Computed values

transition-state theory on optB88-vdW//r2SCAN+rVV10 gives bis(tert-butylimido)bis(dimethylamido)molybdenum adsorbed on a full inhibitor layer of (dimethylamino)trimethylsilane (bound by SiMe3(NMe2) → SiC5H14N* + ½ H2; 2.0 per nm²), less one molecule per cell, on clean (110) surface of molybdenum (1.54 nm² cell, gas at 10 Pa) (remark: not checked against measurements; with estimated vibrations) a log10 of the equilibrium fractional coverage by the intact molecule, ignoring reactions (250 °C) of 0.0.